{"formula": "filled skutterudite LaFe4P12", "case": "biaxially strained by +1% in the (001) plane", "xc": "GGA-PBE", "remark": "doubtful", "density of states within about 0.4 eV of the Fermi level [states/eV per atom]": 0.297}
{"formula": "TiMoN", "sg": "Fdd2", "xc": "GGA-PBEsol", "density of states within about 0.4 eV of the Fermi level [states/eV per atom]": 0.717, "energy relative to the Imma order [meV/atom]": -1.470}
{"formula": "HfTi3Si8", "sg": "Amm2", "case": "+6.75% shear strain between [100] and [010]", "xc": "WC", "density of states within about 0.4 eV of the Fermi level [states/eV per atom]": 0.297}
{"formula": "PtSTe", "sg": "Cm", "case": "[010] axis strained uniaxially by +3%", "xc": "LDA", "density of states within about 0.4 eV of the Fermi level [states/eV per atom]": 0.313}
{"formula": "Li3AuB4C4", "sg": "P2/m", "xc": "GGA-PBE", "density of states within about 0.4 eV of the Fermi level [states/eV per atom]": 0.074}
{"formula": "Zr2S2SeTe", "sg": "Pm", "case": "in the unit cell of Mo2S2SeTe", "xc": "vdW-DF", "density of states within about 0.4 eV of the Fermi level [states/eV per atom]": 0.622}
{"formula": "HfTi2C3", "sg": "C2/m", "case": "[100] axis strained uniaxially by +2%", "xc": "GGA-PBEsol", "density of states within about 0.4 eV of the Fermi level [states/eV per atom]": 0.164}
{"formula": "Mg2NiCd2Zn", "sg": "F222", "xc": "GGA-PBEsol", "density of states within about 0.4 eV of the Fermi level [states/eV per atom]": 0.310}
{"formula": "HfZrVN3", "sg": "P3m1", "xc": "WC", "remark": "doubtful", "density of states within about 0.4 eV of the Fermi level [states/eV per atom]": 0.542}
{"formula": "Hf2ZrTaO8", "sg": "Amm2", "xc": "r²SCAN", "remark": "doubtful: the average over energy may be far from the value at the Fermi level itself, and can even change the other way", "density of states within about 0.4 eV of the Fermi level [states/eV per atom]": 0.320}
{"formula": "BaScIr6Si4", "sg": "P6/mmm", "case": "pressurized to 12 GPa", "xc": "GGA-PBEsol", "remark": "doubtful", "density of states within about 0.4 eV of the Fermi level [states/eV per atom]": 0.324}
{"formula": "TiMo2N3", "sg": "P-3m1", "case": "+6.75% shear strain between [0001] and [11-20]", "xc": "RPBE", "density of states within about 0.4 eV of the Fermi level [states/eV per atom]": 0.415}
{"formula": "ZrTiSn2S8", "sg": "P2/m", "case": "in the unit cell of ZrTiSn2Se8", "xc": "r²SCAN+rVV10", "density of states within about 0.4 eV of the Fermi level [states/eV per atom]": 0.119}
{"formula": "MoReS2Te2", "sg": "Pmn2_1", "xc": "LAK", "density of states within about 0.4 eV of the Fermi level [states/eV per atom]": 0.253}
{"formula": "Cr5Te8", "sg": "C2/m", "xc": "LDA", "remark": "doubtful", "density of states within about 0.4 eV of the Fermi level [states/eV per atom]": 0.488}
{"formula": "Sc2Pt8GaSb", "sg": "R3m", "xc": "GGA-PBE", "density of states within about 0.4 eV of the Fermi level [states/eV per atom]": 0.461}